DFT results

Crystal & Space group & System & Method & Calculated lowest direct band-gap energy E_dir [eV] \\
\hline
AsLiN4NaP & I-4 & -0.75% [001] uniaxial strain & HSE06@PBE & 5.964 \\
ordered AsSeBr0.25Cl0.25I0.5 & - & atomically thin sheet, +2.25% uniaxial strain along the shortest lattice vector, other dimensions fixed & DFT (PBE) & 1.359 \\
cubic strontium zirconate & Pm-3m & - & HSE06@PBE & 5.587 \\
ZrSnS4 & P2/m & at 0.5 GPa & hybrid DFT (HSE06) & 1.249 \\
O2SbTl & P4mm & biaxially strained by -2.25% in the (001) plane, cell otherwise fixed & HSE06@PBE & 2.716 \\
HfGeO4 (hafnium germanate) & Cmmm & lattice parameters set to TiGeO4 values & GW (G0W0@PBE) & 3.906 \\
In3Al2Sb5 & Imm2 & - & DFT (PBEsol) & 0.310 \\
Li2TaNbO6 & R-3 & +4.5% biaxial strain in the (0001) plane & DFT (PBEsol) & 2.699 \\
ordered Hg0.5Cd0.5Se0.5Te0.5 & R3m & lattice parameters set to HgZnSeTe values & PBE0 & 1.063 \\
Ag2ClBr & R-3m & +3% biaxial strain in the (0001) plane, other dimensions held & revPBE+D3(BJ) & 0.793 \\
CaLiN & Pnma & - & HSE06@PBE & 2.548 \\
ordered Mg0.25Cd0.25Zn0.5O & P3m1 & - & r2SCAN0 & 3.016 \\